formula  space group  system  method  remark  result
surface reaction SiHCl3_ads → SiHCl2_ads + Cl_ads on single-crystal Mo(111)  -  -  harmonic transition-state theory on RPBE//rev-vdW-DF2  it probably has a faster way to split; the saddle is mainly another motion than the bond's breaking  log10 of the backward rate constant in s⁻¹ (300 °C, per site at unit coverages) -13.3; log10 of the reaction probability per collision from the gas (300 °C) -8.0
amorphous 4:1:1 indium-gallium-zinc oxide  -  O atom (bonded to 2 In, 1 Ga and 1 Zn at 1.83 to 2.27 Å), quenched sample no. 1, free of defects  r2SCAN with semicore states  such values missed their lab check; a learned potential made the glass; the sign means little, as η is near 1  quadrupole coupling C_Q of ¹⁷O -2.88 MHz
the reaction CCCHO* → CCCO* + H* on Rh(211)  -  -  RPBE//rev-vdW-DF2  -  activation barrier from the adsorbed reactant 0.18 eV
the reaction CH3CH(CH3)OH* → CH3CH(CH2)OH* + H* on Ru(0001) precovered with 1.9 (EtCp) per nm²  -  1.59 nm² cell  optB88-vdW//rev-vdW-DF2  the same calculation in rev-vdW-DF2 missed its lab check on clean surfaces' barriers  activation barrier from the adsorbed reactant 1.04 eV
amorphous Al2O3 with 7.2 OH per nm²  -  etch step *Al + *OH + HF(g) + NH3(g) → *Al-F + H2O(g) + NH3(g) (HF turning OH into H2O, with NH3 as the proton's relay), 1.11 nm² cell  transition-state theory on r2SCAN+rVV10  not checked against measurements; a barrierless path may exist; one patch of a glass that a learned potential made; the products lie above the transition state; the surface is metastable, as it has a lower form  log10 of the rate constant of crossing the barrier in s⁻¹ (from the adsorbed state, 25 °C) 7.1; log10 of the rate constant of crossing the barrier in s⁻¹ (from the adsorbed state, 250 °C) 9.5; log10 of the rate constant of crossing the barrier in s⁻¹ (from the adsorbed state, 600 °C) 10.7
dissociative electron attachment to gas-phase HfF4(OH2) producing HfF4⁻ and H2O  -  -  r2SCAN-D4//ωB97X-D3(BJ)  not checked against measurements  thermochemical threshold energy at 0 K 0.31 eV
monoclinic ZrO2  P21/c  Pt on Zr's site, in its lowest form at each charge  DFT-HSE06  not checked against measurements  relaxation volume (charge -2, Fermi level at the valence band top) 4.7 Å³; relaxation volume (charge -2, Fermi level at the conduction band bottom) 5.9 Å³; slope of the formation energy with tensile biaxial strain in the (001) plane (charge -2, Fermi level at the valence band top) -229 meV/%; slope of the formation energy with tensile strain under uniaxial stress along [100] (charge -2, Fermi level at the valence band top) -73 meV/%
amorphous In-Ga-Zn oxide (In:Ga:Zn = 1:3:2)  -  Zn atom (bonded to 4 O; 3.47 Å from the defect) at interstitial H (charge -1; as H on metal; nearest metals Ga at 1.6 Å, Ga at 2.5 Å, Zn at 2.8 Å, Zn at 2.9 Å and Zn at 3.4 Å)  HSE06 on r2SCAN geometries  such values missed their lab check; a learned potential made the glass; usually not the lowest form at this charge; includes a lasting rearrangement of the glass  quadrupole coupling C_Q of ⁶⁷Zn -19.7 MHz
δ-phase ZnCl2(100)  -  reaction Zn(CO)2* + 2 Cl* → Zn vacancy + ZnCl2(CO)2(g) at a top Zn atom (originally bonded to 4 Cl), simulation cell with a 1.82 nm² cross-section parallel to the surface  r2SCAN+rVV10  not checked against measurements; a state may be metastable  desorption energy of the etch product 1.99 eV
OH-terminated α-cristobalite SiO2(101), 4.9 single SiOH/nm²  -  reaction O-H* + SiH2(NHtBu)2 → O-SiH2(NHtBu)* + tBuNH2 (first ligand exchange), cell cross-section 1.63 nm² parallel to the surface  transition-state theory on ωB97M-V//r2SCAN+rVV10  r2SCAN+rVV10 missed its lab check on barriers  log10 of the rate constant of crossing the barrier in s⁻¹ (from the adsorbed state, 100 °C) 6.9; log10 of the rate constant of crossing the barrier in s⁻¹ (from the adsorbed state, 200 °C) 8.0; log10 of the rate constant of crossing the barrier in s⁻¹ (from the adsorbed state, 300 °C) 8.8; log10 of the rate constant of crossing the barrier in s⁻¹ (from the adsorbed state, 400 °C) 9.3
TiN(111) with NH adsorbed at 100% of the lattice positions that the next N atoms would occupy  -  surface Ti atom (bonded to 6 N; 3.5 Å below the surface's top heavy atom; one of 12 alike)  RPBE ΔSCF on r2SCAN+rVV10 geometries  its lab check passed, but had no case like this; an idealized termination  core-level Ti 2p3/2 binding-energy shift (relative to the substrate's own line) -0.01 eV
silicon (amorphous, hydrogenated, 10 at.% H, cell formula H12Si108)  -  reaction Si-H + HF → Si-F + H2 of one molecule with one Si-H bond, at one representative 1.5 Å bond, attacked Si with bond lengths Si–H 1.50 Å and Si–Si 2.35, 2.36 and 2.36 Å, leaving H bonded to 1 Si  transition-state theory on r2SCAN+rVV10  not checked against measurements; a learned potential made the glass; may be several orders of magnitude too high; no tunnelling or back reaction  log10 of the rate constant in s⁻¹ (once the molecule is beside the bond, 25 °C) -13.3
wurtzite Al0.67Sc0.33N containing 8.33 at.% gallium relative to total cations  -  (0001) thin film under +2% biaxial strain, one quasirandom Al28Sc16Ga4N48 supercell, monodomain state  DFT-PBEsol  the same calculation in r2SCAN+rVV10 missed its lab check  piezoelectric constant d33,f of a clamped film (along its normal) 24.29 pm/V
MoOCl4 on clean Si(100)-p(2×2) with buckled dimers  -  not dissociated, surface concentration 0.85E14 cm-2  r2SCAN+rVV10  partly dissociated, with a bond stretched by over 18%; at best metastable, as a reacted form is lower in r2SCAN+rVV10  shortest bond from adsorbate Cl to surface Si 2.19 Å; shortest bond from adsorbate O to surface Si 1.64 Å; largest change in Mo-Cl bond length on adsorption 0.377 Å; largest change in Mo-O bond length on adsorption 0.306 Å
gaseous SnH3(OSiMe3)  -  name: trihydrido(trimethylsiloxo)tin  PBE0-D3(BJ)//ωB97X-D3(BJ)  not checked against measurements  vertical ionization energy 9.41 eV; adiabatic ionization energy 8.71 eV; adiabatic electron affinity 0.18 eV; anion vertical detachment energy 1.91 eV
Mo((CH3)3CN) adsorbed on Si-terminated Mo3Si(110)  -  -  optB88-vdW//rev-vdW-DF2  the same calculation in rev-vdW-DF2 missed its lab check  formation energy (against Mo(s), CH4(g), NH3(g) and H2(g)) 2.50 eV
zinc blende Zn0.67Mg0.33O with Ga on 12.5% of the cation sites and compensating vacancies on 6.25% of the cation sites  -  stress-free, one quasi-random Zn23Mg16Ga6O48 cell  r2SCAN+rVV10  -  effective coordination number of Zn 3.9; mean bond length of Zn 1.964 Å; effective coordination number of Mg 3.9; mean bond length of Mg 1.959 Å; effective coordination number of Ga 3.9; mean bond length of Ga 1.856 Å
Al3Ti  I4/mmm  randomly placed Ti atoms on Al sites, D022 structure, 6.2 per 100 lattice sites, or 8% of the Al sites, atoms at rest, averaged over directions  PBEsol + Kubo-Greenwood  not checked against measurements  residual resistivity 139 μΩ cm; residual resistivity per defect concentration 22 μΩ cm per % of sites
gas-phase dissociative ionization e⁻ + SiF4(thf) → SiF3(thf)⁺ + F + 2 e⁻  -  thf: tetrahydrofuran  B2GP-PLYP-D3(BJ)//ωB97X-D3(BJ)  not checked against measurements  thermochemical threshold energy at 0 K 11.70 eV
subsurface interstitial H under the Si-terminated MnP-type RhSi(011) surface  -  axes b < a < c, 1.3 H atoms/nm², most stable site 2.15 to 4.3 Å deep  rev-vdW-DF2  -  vibrational frequency of H in the fixed host (lowest of three modes) 751 cm⁻¹; vibrational frequency of H in the fixed host (middle of three modes) 877 cm⁻¹; vibrational frequency of H in the fixed host (highest of three modes) 940 cm⁻¹
wurtzite-structure AlN with 6.25% cation-site occupancy by germanium and 2.08% charge-compensating metal-site vacancies  -  fully relaxed, single Al44Ge3N48 SQS  DFT (LDA)  -  static permittivity perpendicular to c (at fixed strain) 8.26; static permittivity along c (at fixed strain) 10.51
the reaction AlBrCl* → AlCl* + Br* on Al-terminated γ-TiAl(110)  -  -  harmonic transition-state theory on RPBE//rev-vdW-DF2  -  log10 of the forward rate constant in s⁻¹ (200 °C) 9.7; log10 of the forward rate constant in s⁻¹ (300 °C) 10.2; log10 of the forward rate constant in s⁻¹ (400 °C) 10.6; log10 of the backward rate constant in s⁻¹ (300 °C, per site at unit coverages) 11.2
the reaction SiH3SiH2* → SiH3* + SiH2* on Ni/Si-terminated NiSi(111)  -  -  harmonic transition-state theory on optB88-vdW//rev-vdW-DF2  the same calculation in rev-vdW-DF2 missed its lab check on barriers; the saddle has no imaginary mode on a rigid slab; an earlier saddle may be higher  log10 of the forward rate constant in s⁻¹ (200 °C) 8.6; log10 of the forward rate constant in s⁻¹ (300 °C) 9.1; log10 of the forward rate constant in s⁻¹ (400 °C) 9.5; log10 of the backward rate constant in s⁻¹ (300 °C, per site at unit coverages) 4.8
RuCl2(CO)3 adsorbed on Ru/Si-terminated CsCl-type RuSi(110)  -  -  RPBE//rev-vdW-DF2  the same calculation in rev-vdW-DF2 missed its lab check  adsorption energy (negative if bound) -1.18 eV; formation energy (against Ru(s), CH4(g), H2O(g), HCl(g) and H2(g)) 4.92 eV
the aqueous cleavage of the Si-N bond of Si(OH)3-N(SiH3)2 (a cluster model of silicon nitride) by HF with acetic acid  -  3 further explicit waters, etchant at 1 mol/L, its parts already together, an alternative to the lowest path found, associative path  ωB97M-V/SMD//B3LYP-D4  this method missed its lab check; ωB97M-V's Si-N barriers are far below those from measured etch rates  Gibbs energy barrier at 25 °C (largest rise from the reactants or any minimum reached first) 64.0 kJ/mol
hexagonal La2O3  -  missing O atom neighboring a missing O atom (v_O–v_O), charge -2, spin 1, on the O site with 6 La at a mean 2.73 Å and the O site with 4 La at a mean 2.39 Å, about Cs symmetry, nucleus: La with 6 O at 2.35 to 2.77 Å, 3.74 Å from the atom with the most spin  r2SCAN on HSE06 geometries  -  net spin on the atom (in its Voronoi cell) 0.125 electrons
gas-phase dissociative electron attachment e⁻ + TeH(SMe) → Te(SMe) + H⁻  -  -  ωB97M-V//ωB97X-D3(BJ)  not checked against measurements  thermochemical threshold energy at 0 K 1.77 eV
Br-substituted anatase TiO2(101), with 0.9 O/nm² of the initially bare surface replaced by 2 Br per O  -  reaction O(surface) + 2 HBr(g) → 2 Br(surface) + H2O(g), simulation cell with a 1.16 nm² cross-section parallel to the surface  rev-vdW-DF2//r2SCAN+rVV10  not checked against measurements  mean reaction energy (from zero up to this coverage) -0.89 eV
clean Si(001)-(2×1) surface, ε_xx = ε_yy = +3.0%  -  reaction C (second layer) + Si (top layer) → C (top layer) + Si (second layer) (direct exchange between the top two layers; the two bonded atoms swap places directly, with no adatom or vacancy to help), cell cross-section 2.51 nm² parallel to the surface  rev-vdW-DF2//r2SCAN+rVV10  not checked against measurements; a bare dimer is flat rather than buckled in some state; a structure isn't fully relaxed; its electronic state is in doubt; on this stretched face a flat dimer may be lower; the path was followed in a higher electronic state; the surface rearranged as it relaxed  activation barrier (from an intermediate) 1.36 eV; reverse barrier (from an intermediate) 1.88 eV
zinc-blende BN  -  Cl dopant on a N site (Cl_N)  DFT-r2SCAN  -  distance from the Cl atom to its nearest neighbour, B (charge +2) 1.85 Å; displacement of the Cl atom from the lattice site (charge +2) 0.01 Å; distance from the Cl atom to its nearest neighbour, B (charge +1) 1.82 Å; displacement of the Cl atom from the lattice site (charge +1) 0.01 Å; distance from the Cl atom to its nearest neighbour, B (charge 0) 1.83 Å; displacement of the Cl atom from the lattice site (charge 0) 0.04 Å
Ta2N  P-3m1, No. 164  randomly distributed Ta vacancies, 9% of Ta sites, equivalent to 6.1 per 100 total lattice sites  DFT-PBEsol  -  typical distance from N to the nearest N 3.01 Å; typical distance from N to the nearest Ta 2.11 Å; typical distance from Ta to the nearest Ta 2.91 Å
gaseous W(CO)(PH3)  -  name: carbonyl(phosphine)tungsten  ωB97M-V without VV10//ωB97X-D3(BJ)  -  dipole moment 4.67 D